First-principles data

(101) surface of α-cristobalite SiO₂ with 4.9 Q³ silanols/nm², band of the Si-O stretch of OH bonded to Si (mixed with the motion of the slab's own bonds; bend of OH bonded to Si; the higher in wavenumber of 2 such; one mode per cell) at the reacting site before the step B-O-H* + Hf(NMe2)4 → B-O-Hf(NMe2)3* + HNMe2 (earlier: BCl3 binds at O-H and loses Cl as HCl, then H2O replaces the grafted group's Cl with OH, releasing HCl (twice)), 1.6 nm² surface cell | r2SCAN+rVV10 (remark: such values missed their lab check in r2SCAN+rVV10) | vibrational frequency in the harmonic approximation: 1007 1/cm | vibrational wavenumber in the harmonic approximation with hydrogen exchanged for deuterium: 973 1/cm
Ge-Ge bond scission of the Ge model cluster GeH(OH)₂-GeH₃ by HF in the presence of H₃O⁺ in water, associative mechanism, 3 additional explicit waters, preformed etchant complex at 1 mol/L | PBE0-D3(BJ)/SMD//B3LYP-D4 (remark: this method missed its lab check; the change with temperature is unreliable; ωB97M-V's barriers for Ge and SiGe are far above those from measured etch rates) | per-bond log10 TST rate (rate in s⁻¹) for 1 M preassociated etchant at T = 80 °C: -12.1
clean m-HfO₂(001), surface Hf atom (bonded to 5 O, and to Cl of the adsorbate; 0.9 Å below the adsorbate-free surface's top heavy atom) beside intact adsorbed Si2Cl6, areal coverage of 0.95 per square nanometer | HSE06 ΔSCF on r2SCAN+rVV10 geometries (remark: its lab check passed, but had no case like this; the surface is metastable, as it has a lower form; at best metastable, as a reacted form is lower; less sure for a transition metal in a compound) | hafnium 4f7/2 core-electron binding energy shift (ΔCEBE) from the same level in the substrate: 0.18 eV
a shorted capacitor of monoclinic (P21/c) ZrO2 (001) between O-ended IrO2(100) electrodes, 8 cation planes thick, clamped to the polar phase's lattice, twofold axis a along the polar phase's long axis, rutile IrO2 strained to fit the film, single domain | PBEsol on r2SCAN+rVV10 geometries (remark: not checked against measurements; an electrode reconstructed) | through-thickness electric field in the film (absolute value): 0.0 MV/cm
the reaction SiCl3* → SiCl2* + Cl* on Si/Ti-terminated Ti5Si3(0001) | r2SCAN+rVV10//rev-vdW-DF2 (remark: the same calculation in rev-vdW-DF2 missed its lab check; run without spin, with rev-vdW-DF2's change with spin added; the program warned about an electronic state; the barrier may be too low, as DFT didn't follow the whole path) | activation energy from the adsorbed reactant: 0.80 eV
HfZrO4 (Pc), La on Zr's site next to Sr on Hf's site, polar orthorhombic phase, Hf and Zr in alternate (001) planes, charge 0, spin 1/2, about C1 symmetry, nucleus: La with 8 O at 2.20 to 2.91 Å, part of the defect, 4.7 Å from the atom with the most spin | PBEsol on HSE06 geometries (remark: the defect's images may have set the spin's place) | atomic spin population (Voronoi partitioning): 0.009 electrons
protolytic elimination of HCl from Ru(OH)Cl(CO)₃ + H₂O to form Ru(OH)₂(CO)₃ in the gas phase | collision-limit rate theory on r2SCAN-D4//ωB97X-D3(BJ) (remark: the same calculation in ωB97M-V missed its lab check on rates; no saddle was found, and the real rate may be far lower) | upper limit to log₁₀ k at 100 °C (high-pressure limit, k in cm³ molecule⁻¹ s⁻¹): -20.1 | upper limit to log₁₀ k at 200 °C (high-pressure limit, k in cm³ molecule⁻¹ s⁻¹): -17.8 | upper limit to log₁₀ k at 300 °C (high-pressure limit, k in cm³ molecule⁻¹ s⁻¹): -16.3 | upper limit to log₁₀ k at 400 °C (high-pressure limit, k in cm³ molecule⁻¹ s⁻¹): -15.2
4H-SiC, defect pair of a F interstitial and a vacant Si site, at the k site of Si, total magnetic moment 2 μ_B for q = -1 and 1 μ_B for q = -2 | HISS (remark: the spin is unsure; such values missed their lab check) | vertical optical emission energy, conduction band to defect, charge -1 before capture: 0.35 eV | vertical defect-to-conduction-band transition energy, initial charge -2: 1.33 eV | vertical emission energy for radiative capture of a hole by the defect in charge state -2: 2.36 eV | vertical valence-band-to-defect transition energy, initial charge -1: 3.33 eV
Ti(OiPr)4 adsorbed on W(110), with half a layer of O in threefold hollows (2×1), molecular adsorbate, areal density 0.59 nm⁻² | r2SCAN+rVV10 | net Bader charge of the adsorbate: 0.07 e | adsorption-induced work function change: -1.22 eV
bare Si(001) slab with the (2×1) reconstruction, band of the wag of GeH2 bonded to Ge (mixed with the rock of GeH2 bonded to Ge; the lower in wavenumber of 2 such; one mode per cell) at the reacting site after the step Ge2H6(g) → Ge2H5* + H* (at the two atoms of one dimer (bare Si and bare Ge)), 2.4 nm² surface cell | r2SCAN+rVV10 (remark: the product may have lower forms) | vibrational frequency in the harmonic approximation: 482 1/cm | vibrational wavenumber in the harmonic approximation with hydrogen exchanged for deuterium: 346 1/cm
the aqueous cleavage of the Si-O bond of SiF3-OSiH3 (a cluster model of SiO2) by F⁻, 6 further explicit waters, etchant at 1 mol/L, associative path | r2SCAN-D4/SMD//B3LYP-D4 (remark: this method missed its lab check; the change with temperature is unreliable) | lg(k/s⁻¹) per bond from Eyring theory at 80 °C and c(etchant) = 1 mol/L: 8.4
clean GaN(101̄0) surface, ordered monolayer of the phosphonic acid C7H9O3P (R-PO(OH)2 → RPO3H* + H*, R = benzyl, H* on a surface anion), grafting density 3.04 molecules/nm², 1 per simulation cell | rev-vdW-DF2 (remark: not checked against measurements; protons moved, so the layer isn't quite the equation's product) | reaction energy per molecule relative to the uncoated surface and gas-phase molecules (negative = favorable): -5.54 eV | ΔE_rxn per unit area (vs uncoated surface + gas, negative if exothermic): -16.9 eV/nm²
fivefold-coordinated site on ScF₃(100), ligand transfer F* + AlCl(CH3)2 → CH3* + AlFCl(CH3), which hands CH3 to a top Sc atom (originally bonded to 5 F; already with 1 CH3 in place of as many F), 1.62 nm² supercell | r2SCAN+rVV10 (remark: not checked against measurements) | energy of adsorption before the reaction step (negative if bound): -2.38 eV
HfO₂:La (Pca2₁, La on 12.5% of cation sites, 3.12% of O sites vacant for charge balance), dopants filling adjacent (010) cation planes in turn, fully relaxed Hf₂₈La₄O₆₂ supercell | DFT (r2SCAN) (remark: not checked against measurements) | lattice parameter a: 5.290 angstrom | cell length b: 5.122 angstrom | cell length c: 5.138 angstrom
Ag atom at the [12̄10]-axis symmetric tilt grain boundary on the (202̄1) plane of hcp Ru, Ru substitutional site, 1.2 Å off the boundary plane, 1 solute/0.72 nm² | DFT (r2SCAN) (remark: this method missed its lab check) | energy change on moving the solute from a substitutional site in bulk Ru to the segregation site: -0.34 eV
θ-Al₂O₃ (C2/m), defect pair of a Si substitutional on Al and a Ga substitutional on Al, charge 0, spin 1/2, on the Al site with 4 O at a mean 1.77 Å and the Al site with 4 O at a mean 1.77 Å, about C1 symmetry, nucleus: O with 1 Si at 1.68 Å and 2 Al at 1.90 to 1.95 Å, 1.68 Å from the atom with the most spin | hybrid DFT (HSE06) (remark: this charge is never the stable one) | isotropic part of the ¹⁷O hyperfine tensor: -88.9 MHz | ¹⁷O anisotropic HFCC A_aniso (A∥ = A_iso + 2A_aniso): -7.10 MHz | atomic spin population (Voronoi partitioning): 0.061 electrons | s-orbital spin population in the atom's PAW sphere: 0.009 electrons | p contribution to the site's PAW-sphere spin magnetisation: 0.030 electrons
MgZnO₂ in space group Pmc2₁ doped to 2.6×10²¹ cm⁻³ with Sb on the Mg sublattice (12.5% of sites), ordered (non-random) alloy, ordered array of neutral dopants, undoped-host r2SCAN cell, site point group Cs, SOC off | LAK on r2SCAN geometries (remark: not checked against measurements; the host is distorted throughout the cell; another form is close in energy, and other methods may prefer it) | theoretical average energy above EV of the second-lowest majority-spin defect band in the gap: 2.96 eV | theoretical onset of the second-lowest majority-spin impurity band in the band gap above the VBM: 2.89 eV | theoretical top of the second-lowest majority-spin impurity band in the gap above the valence band edge: 3.03 eV | filling of the second-lowest majority-spin dopant-induced band in the gap: 100 % | second-lowest majority-spin in-gap impurity-band weight on Sb: 51 % | percentage of the second-lowest-energy majority-spin dopant-induced gap band residing on atoms next to antimony: 29 %
SiH₃SiH₂ on Co/Si-terminated CoSi(100) in the presence of preadsorbed PF₃ (4.3 × 10¹⁴ cm⁻²), supercell area of 1.17 nm² | rev-vdW-DF2 (remark: this method missed its lab check on clean surfaces) | formation energy with SiH₄(g) and H₂(g) as reference states: -0.77 eV | adsorption energy difference from the bare surface (positive if weaker): 1.66 eV
(001) facet of SnF₄, reaction Sn* + 4 F* + 2 H2O(g) → Sn vacancy + SnF2(OH)2(g) + 2 HF(g) at a top Sn atom (originally bonded to 6 F), 1.65 nm² supercell | r2SCAN+rVV10 (remark: this method missed its lab check on which materials etch) | ΔE_overall per atom removed: 5.03 eV
ZnMgO₂ (Pmc2₁), Na substitutional on Zn, alloy with ordered site occupancies | DFT (r2SCAN) | QTAIM charge of the Na atom with the defect in the -1 charge state: 0.84 e
protolytic elimination of C₂H₆ from GaH₂(C₂H₅) + H₂ to form GaH₃ in the gas phase | ωB97X-D3(BJ) | interatomic distance R(Ga-H) of the newly created bond in the first product: 1.57 angstrom | Mayer bond order of the new Ga-H bond in the first product: 0.96 | Hirshfeld partial charge on the Ga atom of the first product: 0.40 e | H-C distance (new bond, second product): 1.10 angstrom | H–C Mayer bond order in the second product (new bond): 0.98
aqueous [TeO(H2PO4)2(OH)3]⁻, octahedral, singlet, ligand bound by 2 phosphoryl O, protonated at phosphoryl O ×4; ligand, in any protonation state: phosphate | B3LYP-D4/C-PCM with no outer waters | r_min(Te–O_phosphoryl): 2.044 angstrom | longest ligand Te–O(phosphoryl) bond distance: 2.066 angstrom | d(Te–O_oxo): 1.884 angstrom | shortest distance from Te to a coordinated hydroxide oxygen: 1.946 angstrom | maximum Te–O bond length to a hydroxide ligand: 1.965 angstrom
HfSiO₄ (I4₁/amd), F substitutional on O, total magnetic moment 0 μB for q = +1 and 1 μB for q = 0 | HISS (remark: one charge is never the lowest (negative U); this method missed its lab check) | (0/+1) level relative to the valence band maximum: 7.04 eV | (0/+1) level's depth below the conduction band minimum: 1.17 eV
amorphous In-Zn oxide (In:Zn = 5:1), In atom (with a share of the trapped electrons; neighbours O at 2.10, 2.25, 2.25, 2.44 and 2.44 Å; nearest metal In at 2.78 Å; 3.85 Å from the defect) at interstitial H (charge -1; as a hydroxyl; nearest metals In at 2.7 Å, In at 2.7 Å, In at 2.9 Å, In at 3.3 Å and In at 3.3 Å) | HSE06 ΔSCF on r2SCAN geometries (remark: not checked against measurements; a learned potential made the glass; metals trap two of the electrons, and in HSE06 such forms are almost never as stable as charge +1; includes a lasting rearrangement of the glass; without the cell's charged background, about 0.2 eV higher per unit of positive charge) | In 3d core-level shift (CLS) from the mean In binding energy in the pristine film: -0.16 eV
MoO₂I(ads) → MoOI(ads) + O(ads) on Mo(110) at an O precoverage of 6.2 nm⁻², supercell area of 1.12 nm² | harmonic transition-state theory on RPBE//rev-vdW-DF2 (remark: the layer rearranges into a higher form than its reference, and a lower one may exist) | log10(kf/s⁻¹) at 200 °C: 10.0 | log10(kf/s⁻¹) at 300 °C: 10.5 | log10(kf/s⁻¹) at 400 °C: 10.9
amorphous Al₂O₃ film on amorphous SiO₂, O vacancy (charge 0; 2.6 Å into the amorphous Al2O3 from the interface; nearest its centre are Al at 1.5 Å, Al at 1.7 Å and O at 2.2 Å) in a stack | PBEsol on HSE06 geometries (remark: atoms' shifts narrowly missed their lab check; one small model of the interface) | initial-state O 1s core-electron binding energy shift (ΔCEBE) induced by the defect on one atom lying 3.3 Å from its centre, the lower in value of 2 classes at that radius: -0.36 eV | defect-induced initial-state O 1s binding-energy shift for one atom 3.3 Å from the defect center (higher-valued of 2 site types at that distance): -0.09 eV | initial-state O 1s core-electron binding energy shift (ΔCEBE) induced by the defect on one atom lying 3.4 Å from its centre, the lower in value of 2 classes at that radius: -0.18 eV | defect-induced initial-state O 1s binding-energy shift for one atom 3.4 Å from the defect center (higher-valued of 2 site types at that distance): -0.11 eV | initial-state contribution to the defect-induced Al 2p binding-energy shift of an atom 3.4 Å from the defect's center: 0.07 eV
molecular O₂ at an interstitial site in a-In-Zn-O (In:Zn atomic ratio 1:5) | hybrid DFT (HSE06) (remark: a learned potential made the glass; not checked against measurements, and a related check on crystals missed) | standard deviation of the defect transition level between charge states 0 and -2 across sites neighbouring voids: 0.25 eV | standard deviation of the defect transition level between charge states 0 and -1 across sites neighbouring voids: 0.28 eV
O vacancy plus N close to the interface between amorphous Al₂O₃ and β-phase Ga₂O₃(2̄01), 0.7 Å deep in a-Al₂O₃, measured from interface 2 | hybrid DFT (HSE06) (remark: one site in one model) | net magnetic moment (spin only) in charge state 0: 1 μB | length of the shortest bond formed by the N atom, with Al, charge state 0: 1.968 angstrom | IAO charge of the N atom, charge state 0: -0.73 e | largest atomic Hirshfeld spin population, on N, charge state 0: 0.61 μB
W(110)/a-SiO₂/W(110) stack with 1.8 extra O atoms per nm², added Al atom (bonded to 4 O at 1.72 to 1.83 Å; 3.0 Å into the amorphous SiO2 from the electrode's outer plane) at Al on Si's site (3.0 Å into the amorphous SiO2 from the electrode's outer plane) in a stack | PBEsol ΔSCF on r2SCAN geometries (remark: atoms' shifts narrowly missed their lab check; one small model of the interface; the stack has a lower, rebuilt form; includes a wider rearrangement of the stack; the oxide's binding energies are probably too high) | Al 2p BE (vs. EF, calibrated to one measured line): 74.99 eV
a-InGaZnO (In:Ga:Zn = 2:1:3), In atom (bonded to 6 O; 3.98 Å from the defect) at an O vacancy holding one H (charge +1; as H on metal; the missing O was bonded to 1 In, 1 Ga and 2 Zn; nearest metals Zn at 1.8 Å, Zn at 1.9 Å, In at 2.2 Å, Ga at 2.3 Å and Zn at 3.4 Å) | DFT (r2SCAN) (remark: such values missed their lab check, which had only other elements; a learned potential made the glass) | ¹¹⁵In quadrupolar coupling constant C_Q: 216 MHz | EFG asymmetry parameter η: 0.32
Sn diffusion along the coincidence interface of Rh(111) with O-terminated α-quartz SiO₂(0001), 13:4 coincidence cell, rotation angle 13.9°, SiO₂ strained by -1.5% and -1.5% | DFT (r2SCAN) (remark: this method missed its lab check; an idealized interface) | Q along [1̄01] (formation + migration): 2.55 eV | Q along [12̄1] (formation + migration): 2.55 eV
2H-WS₂ (P63/mmc) with 6.25% of the S atoms replaced by I (2.3×10²¹ cm⁻³), layered bulk, neutral dopants in a periodic supercell, undoped r2SCAN+rVV10 lattice parameters, without SOC | r2SCAN on r2SCAN+rVV10 geometries (remark: not checked against measurements; one dopant per cell can't show mixed charge states) | number of delocalised electrons contributed per dopant: 1